DFT results

We ran r2SCAN on a neutral lithium-on-silicon antisite in Li₂In₂SiS₆ (Cc) (44 atoms per supercell) and found that its net spin moment of the cell is 1 μB and its largest spin moment on one atom is 0.198 μB.

We ran r2SCAN on a neutral arsenic-on-indium antisite (site 8 of 8) in In₈PAs₃Sb₄ (Pm) (32-atom cell, chemical potentials of the pure elements) and found that its defect formation energy is 1.82 eV.

When TlCdSbBr₆ (P312) is calculated with BLYP, the calculated widest gap near the Fermi level is 2.601 eV and the calculated gap between filled and empty levels is 2.601 eV.

We ran HSE06 on the (112̄0) surface plane of Ca₂NH (R3̄m) (film thickness 10.6 Å) and found that its calculated smallest direct gap is 2.014 eV.

We ran AM05 on the neutral tin vacancy in Cs₂BaSn₂Te₄ (C2/m) (27-atom cell, chemical potentials of the pure elements) (remark: doubtful: it includes the strain energy of another functional's geometry) and found that its defect formation energy is 1.96 eV.

When the (010) surface plane of MgLa₂ZrO₆ (P2₁/c) (film thickness 11.5 Å) is calculated with r2SCAN+D3(BJ), the calculated band gap is 3.94 eV.

We ran r2SCAN on RhCo₈ (I4/mmm) and found that its lowest optical phonon at the zone centre (negative if imaginary) is 159.5 cm⁻¹.

We ran r2SCAN+D3(BJ)-ATM on In6P5As (C2) and found that its volume is 25.9 Å³ per atom.

When the (010) surface plane of FeIr₃Zn₂ (Cmmm) (film thickness 12.7 Å) is calculated with HSE06, the work function is 4.86 eV.

When the neutral oxygen vacancy (site 6 of 6) in Ca₄SmB₃O₁₀ (Cm) (36 atoms per supercell) is calculated with HSE06, the calculated gap between filled and empty levels is 1.405 eV, the net spin moment of the cell is 10 μB and the largest spin moment on one atom is 4.907 μB.

When the (100) surface plane of ZnAlNO (Pca2₁) (film thickness 13.7 Å) is calculated with LDA (remark: doubtful: it includes the strain energy of another functional's geometry), the surface energy is 1.75 J/m².

We ran r2SCAN on a neutral sulfur-on-bismuth antisite in Y₅Bi₄S (I4/m) (30-atom cell, chemical potentials of the pure elements) and found that its defect formation energy is -1.74 eV.

We ran PBEsol on the (010) surface plane of Y₆AuSe₅ (C2/m) (film thickness 18.2 Å) and found that its mean distance to the nearest neighbour is 2.824 Å, its distance between the film's outermost nuclei is 16.42 Å and its shortest distance between two atoms is 2.722 Å.

We ran optB88-vdW on Zr substituting for V in VCo3 (Pm-3m) (1 in 8) (remark: doubtful: it includes the strain energy of another functional's geometry) and found that its substitution energy is 0.20 eV.

When HfTe₂ (C2/m) is calculated with r2SCAN+D3(BJ), the density of states within about 0.4 eV of the Fermi level is 0.194 states/eV per atom.

We ran r2SCAN+SOC on PtAlO₄ (Pmmm) and found that its density of states within about 0.4 eV of the Fermi level is 0.480 states/eV per atom.

We ran PBEsol on Zn₂GaNO₂ (Cmc2₁) and found that its transverse speed of sound in a polycrystal is 3.134 km/s and its elastic Debye temperature is 461.4 K.

When In₂Sb₃GaTe₉ (Cm) is calculated with r2SCAN+D3(BJ), the volume is 31.9 Å³ per atom.

We ran MACE-MPA-0 (machine-learned potential) on CaTaPd₆ (P4/mmm) and found that its volume is 16.6 Å³ per atom.

When lithium on the beryllium site in Rb₃NaBe₂F₈ (P3̄m1) (x_Li = 25%) is calculated with PBEsol, the net spin moment of the cell is 1 μB and the largest spin moment on one atom is 0.219 μB.

We ran PBEsol on TiCoIr (Imma) and found that its energy of formation is -0.44 eV per atom.

When neutral interstitial nitrogen in PdZn₃ (C2/m) (32-atom host supercell, Pd-rich regime) is calculated with r2SCAN+rVV10 (remark: doubtful), the defect formation energy is 1.69 eV.

When RbK₂SnSb₃ (Cm) is calculated with SevenNet-l3i5 (machine-learned potential), the lowest optical phonon at the zone centre (negative if imaginary) is 33.31 cm⁻¹.

We ran LAK on Fr₅RbH₂Cl₄ (Cm) (middle impurity pair) (remark: doubtful: it includes the strain energy of another functional's geometry) and found that its interaction energy of the pair (negative for attraction) is -0.071 eV.